Relaxed structures from a DFT study of CCHCHCHCC adsorbed on Si-terminated tetragonal WSi2(112) precovered with 14.5 Si per nm²

They can include metastable forms and reference structures, such as a clean host or a free molecule. Learned potentials proposed many of the starting structures, and made any amorphous part.

A slab (C6H3Si78W24), relaxed in rev-vdW-DF2 with the first 48 atoms held:
111
Lattice="12.8777 0 0 -3.2607 9.6582 0 0 0 27.5" pbc="T T F"
Si 3.079 3.092 6
Si 9.518 3.092 6
Si -0.154 6.311 6
Si 6.285 6.311 6
Si 3.051 9.531 6
Si 9.49 9.531 6
Si 5.51 2.3 6.67
Si 11.949 2.3 6.67
Si 2.276 5.519 6.67
Si 8.715 5.519 6.67
Si -0.957 8.739 6.67
Si 5.482 8.739 6.67
W 1.479 1.485 7.322
W 7.918 1.485 7.322
W 4.685 4.705 7.322
W 11.124 4.705 7.322
W 1.451 7.924 7.322
W 7.89 7.924 7.322
Si 3.887 0.671 7.973
Si 10.326 0.671 7.973
Si 0.654 3.89 7.973
Si 7.093 3.89 7.973
Si 3.86 7.109 7.973
Si 10.299 7.109 7.973
Si 3.085 3.098 8.643
Si 9.524 3.098 8.643
Si -0.148 6.317 8.643
Si 6.29 6.317 8.643
Si 3.057 9.537 8.643
Si 9.496 9.537 8.643
W 5.493 2.283 9.294
W 11.932 2.283 9.294
W 2.26 5.503 9.294
W 8.699 5.503 9.294
W -0.973 8.722 9.294
W 5.465 8.722 9.294
Si 1.462 1.468 9.946
Si 7.901 1.468 9.946
Si 4.668 4.688 9.946
Si 11.107 4.688 9.946
Si 1.435 7.907 9.946
Si 7.874 7.907 9.946
Si 3.893 0.676 10.616
Si 10.332 0.676 10.616
Si 0.66 3.896 10.616
Si 7.099 3.896 10.616
Si 3.866 7.115 10.616
Si 10.304 7.115 10.616
W 9.496 9.533 11.25
W 3.089 3.088 11.328
W 9.513 3.092 11.266
W -0.165 6.322 11.287
W 6.295 6.313 11.325
W 3.046 9.514 11.288
Si 5.49 2.265 11.892
Si 11.932 2.285 11.893
Si 2.273 5.499 11.911
Si 8.703 5.517 11.893
Si 5.474 8.721 11.888
Si -1.01 8.723 11.956
Si 7.952 7.993 12.548
Si 4.679 4.665 12.648
Si 7.916 1.438 12.684
Si 1.467 1.489 12.662
Si 11.105 4.711 12.65
Si 1.43 7.92 12.707
W 10.355 0.695 13.225
W 0.64 3.942 13.192
W 7.118 3.871 13.189
W 3.908 0.676 13.26
W 3.884 7.105 13.251
W 10.289 7.119 13.285
Si 9.548 3.111 13.832
Si 6.282 6.207 13.945
Si -0.209 6.338 13.859
Si 3.058 9.498 13.931
Si 2.973 3.015 14.018
Si -0.607 2.07 14.39
Si 5.653 2.252 14.463
Si 8.746 5.436 14.481
Si 2.095 5.708 14.5
Si 5.545 8.854 14.456
Si -1.204 8.977 14.564
Si 8.7 8.662 14.851
Si 4.573 6.108 15.649
Si -0.521 4.287 15.706
Si 4.322 0.43 15.825
Si 9.62 1.457 15.767
Si 7.748 3.208 15.781
Si 10.762 6.146 15.836
Si 0.287 0.699 16.038
Si 7.13 7.182 16.07
Si 3.401 8.16 16.139
Si 4.002 3.833 16.18
Si 1.426 5.261 16.765
Si -0.852 8.003 16.828
Si 5.709 2.248 16.889
Si 11.586 2.308 16.946
Si 8.591 5.355 16.895
Si 5.564 8.974 16.867
Si 2.397 1.158 17.02
C 2.531 3.877 17.34
Si 1.457 7.595 17.474
C 2.166 2.703 18.02
C -1.394 9.349 18.017
C 1.435 2.503 19.217
C -1.957 9.604 19.256
C 1.092 1.262 19.771
H 1.158 3.392 19.798
H -2.302 8.78 19.892
H 0.578 1.307 20.736

A slab (C6H3Si78W24), relaxed in rev-vdW-DF2 with the first 48 atoms held:
111
Lattice="12.8777 0 0 -3.2607 9.6582 0 0 0 27.5" pbc="T T F"
Si 3.079 3.092 6
Si 9.518 3.092 6
Si -0.154 6.311 6
Si 6.285 6.311 6
Si 3.051 9.531 6
Si 9.49 9.531 6
Si 5.51 2.3 6.67
Si 11.949 2.3 6.67
Si 2.276 5.519 6.67
Si 8.715 5.519 6.67
Si -0.957 8.739 6.67
Si 5.482 8.739 6.67
W 1.479 1.485 7.322
W 7.918 1.485 7.322
W 4.685 4.705 7.322
W 11.124 4.705 7.322
W 1.451 7.924 7.322
W 7.89 7.924 7.322
Si 3.887 0.671 7.973
Si 10.326 0.671 7.973
Si 0.654 3.89 7.973
Si 7.093 3.89 7.973
Si 3.86 7.109 7.973
Si 10.299 7.109 7.973
Si 3.085 3.098 8.643
Si 9.524 3.098 8.643
Si -0.148 6.317 8.643
Si 6.29 6.317 8.643
Si 3.057 9.537 8.643
Si 9.496 9.537 8.643
W 5.493 2.283 9.294
W 11.932 2.283 9.294
W 2.26 5.503 9.294
W 8.699 5.503 9.294
W -0.973 8.722 9.294
W 5.465 8.722 9.294
Si 1.462 1.468 9.946
Si 7.901 1.468 9.946
Si 4.668 4.688 9.946
Si 11.107 4.688 9.946
Si 1.435 7.907 9.946
Si 7.874 7.907 9.946
Si 3.893 0.676 10.616
Si 10.332 0.676 10.616
Si 0.66 3.896 10.616
Si 7.099 3.896 10.616
Si 3.866 7.115 10.616
Si 10.304 7.115 10.616
W 9.489 9.528 11.224
W 3.087 3.091 11.329
W 9.508 3.083 11.289
W -0.158 6.33 11.301
W 3.046 9.511 11.314
W 6.269 6.315 11.354
Si 5.507 2.271 11.912
Si 11.924 2.279 11.891
Si 2.249 5.508 11.919
Si 8.695 5.516 11.893
Si -1.028 8.742 11.94
Si 5.475 8.699 11.915
Si 1.442 1.447 12.567
Si 4.683 4.728 12.626
Si 11.099 4.676 12.633
Si 1.411 7.947 12.642
Si 7.943 7.981 12.551
Si 7.967 1.504 12.679
W 10.417 0.664 13.212
W 0.64 3.904 13.165
W 10.316 7.085 13.236
W 3.867 0.715 13.282
W 7.138 3.894 13.255
W 3.794 7.127 13.365
Si 6.308 0.004 13.862
Si 2.938 3.066 13.948
Si 9.554 3.226 13.862
Si -0.208 6.232 13.881
Si 6.245 6.264 14.073
Si -0.38 1.781 14.393
Si 5.354 9.117 14.416
Si 5.377 2.666 14.544
Si 8.669 5.588 14.517
Si 2.144 5.485 14.582
Si -0.957 8.606 14.568
Si 8.867 8.707 14.746
Si 2.665 1.266 15.591
Si 10.067 1.667 15.558
Si -0.413 4.078 15.619
Si 2.694 8.045 15.717
Si 10.794 5.959 15.783
Si 4.56 6.054 15.798
Si 7.517 3.334 16.031
Si 4.901 0.583 16.06
Si 7.429 7.279 16.112
Si 3.581 3.885 16.211
Si 0.546 0.443 16.273
Si 0.707 6.963 16.253
C 8.466 1.767 16.494
Si 5.545 8.658 16.647
Si 1.466 4.831 16.945
C 4.066 7.523 16.94
Si 11.889 2.168 16.987
Si 8.623 5.361 16.973
Si -1.293 8.004 16.957
Si 5.435 2.672 17.064
C 8.197 0.668 17.352
C 3.683 7.679 18.359
C 7.389 0.511 18.484
H 3.296 6.813 18.906
C 3.689 8.905 19.001
H 7.098 1.402 19.052
H 3.261 8.924 20.007

A slab (Si78W24), relaxed in rev-vdW-DF2 with the first 48 atoms held:
102
Lattice="12.8777 0 0 -3.2607 9.6582 0 0 0 27.5" pbc="T T F"
Si 3.079 3.092 6
Si 9.518 3.092 6
Si -0.154 6.311 6
Si 6.285 6.311 6
Si 3.051 9.531 6
Si 9.49 9.531 6
Si 5.51 2.3 6.67
Si 11.949 2.3 6.67
Si 2.276 5.519 6.67
Si 8.715 5.519 6.67
Si -0.957 8.739 6.67
Si 5.482 8.739 6.67
W 1.479 1.485 7.322
W 7.918 1.485 7.322
W 4.685 4.705 7.322
W 11.124 4.705 7.322
W 1.451 7.924 7.322
W 7.89 7.924 7.322
Si 3.887 0.671 7.973
Si 10.326 0.671 7.973
Si 0.654 3.89 7.973
Si 7.093 3.89 7.973
Si 3.86 7.109 7.973
Si 10.299 7.109 7.973
Si 3.085 3.098 8.643
Si 9.524 3.098 8.643
Si -0.148 6.317 8.643
Si 6.29 6.317 8.643
Si 3.057 9.537 8.643
Si 9.496 9.537 8.643
W 5.493 2.283 9.294
W 11.932 2.283 9.294
W 2.26 5.503 9.294
W 8.699 5.503 9.294
W -0.973 8.722 9.294
W 5.465 8.722 9.294
Si 1.462 1.468 9.946
Si 7.901 1.468 9.946
Si 4.668 4.688 9.946
Si 11.107 4.688 9.946
Si 1.435 7.907 9.946
Si 7.874 7.907 9.946
Si 3.893 0.676 10.616
Si 10.332 0.676 10.616
Si 0.66 3.896 10.616
Si 7.099 3.896 10.616
Si 3.866 7.115 10.616
Si 10.304 7.115 10.616
W 9.492 9.534 11.246
W 3.09 3.093 11.333
W 9.519 3.088 11.268
W -0.166 6.317 11.271
W 6.293 6.318 11.326
W 3.048 9.518 11.285
Si 5.502 2.265 11.889
Si 11.93 2.282 11.914
Si 2.264 5.496 11.929
Si 8.707 5.514 11.893
Si -1.02 8.728 11.938
Si 5.472 8.721 11.904
Si 1.455 1.468 12.635
Si 4.674 4.694 12.65
Si 7.953 8.005 12.573
Si 7.918 1.452 12.674
Si 11.099 4.69 12.65
Si 1.427 7.934 12.66
W 3.905 0.684 13.244
W 10.358 0.704 13.241
W 0.644 3.917 13.22
W 7.119 3.87 13.182
W 3.855 7.129 13.259
W 10.295 7.107 13.277
Si -0.249 6.293 13.82
Si 9.532 3.109 13.854
Si 6.31 6.21 13.918
Si 3.006 9.539 13.946
Si 2.954 2.978 13.99
Si -0.505 1.869 14.439
Si 5.498 2.423 14.479
Si 8.739 5.435 14.488
Si 1.969 5.91 14.544
Si -1.067 8.882 14.517
Si 5.438 8.985 14.469
Si 8.677 8.7 14.873
Si -0.586 4.107 15.642
Si 4.65 6.111 15.636
Si 4.348 0.46 15.843
Si 9.575 1.467 15.795
Si 7.669 3.222 15.796
Si 10.791 6.124 15.825
Si 3.307 8.125 16.041
Si 3.841 3.881 16.059
Si 7.099 7.184 16.065
Si 0.313 0.562 16.246
Si 1.583 4.609 16.63
Si -0.653 7.917 16.703
Si 5.529 2.361 16.939
Si 8.584 5.369 16.895
Si 5.48 8.94 16.873
Si 11.57 2.211 16.983
Si 1.469 6.905 16.956
Si 2.381 0.493 17.476
